Calculated properties

| Crystal | Space group | Functional | Energy of formation [eV/atom] |
|---|---|---|---|
| trigonal magnesium lanthanum nickel arsenide (MgLaNi₂As₂) | P3̄m1, no. 164 | SCAN | -0.86 |
| cubic sodium scandium ruthenium oxide (Na₂ScRuO₆) | Fm3̄m, no. 225 | r2SCAN | -1.90 |
| SnGeSeTe | Pmmm | r2SCAN | -0.14 |
| Zn5CdSiO8 | Immm | SevenNet-0 (machine-learned potential) | -1.53 |
| orthorhombic intermetallic Fe₄Pt₃Mn | Pmmm, no. 47 | MACE-MPA-0 (machine-learned potential) | -0.16 |
| tetragonal CFeLaN | P4/nmm, no. 129 | OFR2 | -0.71 |
| PbGeSeO6 | P312 | r2SCAN | -1.24 |
| BaAg2TlSe4 | I-42m | LDA | -0.59 |